Simulation summary

Within r2SCAN, Hf3ZrO8 [P-42m] is found to have a formation energy of -3.77 eV/atom. Ba15GdSc16O40 [Pm] was studied in r2SCAN (remark: the magnetic order is undecided), where its largest atomic moment equals 6.86 μB, its magnetisation equals 0.06 T and its lead of parallel spins over the best other order equals 3 meV per magnetic atom. WMo2O6(1 1 0) [P42/mnm] was studied in r2SCAN+U+rVV10 (remark: about 0.5 eV less on a face of like energy; the crystal distorts in a learned potential), where its semilocal electron affinity equals 4.77 eV and its semilocal ionisation energy equals 6.25 eV. Within HSE06, GdGe26Si26P [R3m] is found to have a calculated band gap of 0.79 eV. Within HSE06, TiSn6O8 [F-43m] is found to have a calculated band gap of 2.57 eV. Zr24AsO47 [P1] was studied in PBEsol, where its formation energy equals -3.41 eV/atom. Lu2AgCuS4 [P3m1] was studied in r2SCAN, where its static permittivity that screens a point charge equals 13.7. La3BiTe3 [P213] was studied in r2SCAN+rVV10, where its magnetic moment equals 0.00 μB/atom. Sc2Zr3N6 [C2/m] was studied in r2SCAN, where its formation energy equals -1.87 eV/atom. LiCu3Ti2O6 [C2/m] was studied in r2SCAN, where its density equals 4.88 g/cm³, its energy above competing phases equals -6 meV/atom and its cohesive energy equals 5.47 eV/atom. Within HSE06+D3, Si2H2S3 [Pnma] is found to have a formation energy of -0.46 eV/atom. Zr6Pd16Ge7 [Fm-3m] was studied in r2SCAN, where its magnetic moment equals 0.00 μB/atom. Within r2SCAN, HfW4C5 [P63/mmc] is found to have a volume of 10.7 Å³/atom. Ti4MoN4 [I4/m] was studied in r2SCAN, where its bulk modulus equals 274 GPa. Within r2SCAN, Ba2CuNb3O10 [P4/mmm] is found to have a density of 5.07 g/cm³ and a cohesive energy of 6.31 eV/atom. KTi3SnSb2 [P-3m1] was studied in r2SCAN+rVV10 (remark: the magnetic order is undecided), where its largest atomic moment equals 0.78 μB, its magnetisation equals 0.19 T, its size of the spin polarisation at Fermi level equals 22 % and its lead of parallel spins over the best other order equals 0.0 meV per magnetic atom. NaTaSe2 [P-6m2] was studied in G0W0@r2SCAN (with r2SCAN's spin-orbit coupling added), where its calculated least direct gap by G0W0 with spin-orbit coupling equals 1.57 eV and its calculated excess of the least direct gap over the band gap by G0W0 with spin-orbit coupling equals 0.80 eV. Within r2SCAN, LaPt [P63/mmc] is found to have a density of 10.43 g/cm³, an energy above competing phases of 53 meV/atom, a cohesive energy of 6.02 eV/atom and a states at Fermi level of 0.57 per eV per atom. Ga2V4O9(01-12) [P-3c1] was studied in r2SCAN, where its surface energy equals 1.37 J/m2. Within r2SCAN+rVV10, AgSb2Se6 [P-31m] is found to have a volume of 23.5 Å³/atom. silicon carbide (SiC) [I4cm] was studied in G0W0@r2SCAN, before the exciton, where its calculated band gap by G0W0, before the exciton equals 3.62 eV. Within r2SCAN, RbIr4GaAl2Si [P4/nmm] is found to have a magnetic moment of 0.00 μB/atom. LiNbSiO5 [P21/c] was studied in r2SCAN, where its calculated band gap equals 3.95 eV. ordered Cd0.5Zn0.5SnO3 [Ibca] was studied in HSE06, where its calculated least direct gap equals 2.19 eV and its calculated band gap with spin-orbit coupling equals 2.19 eV.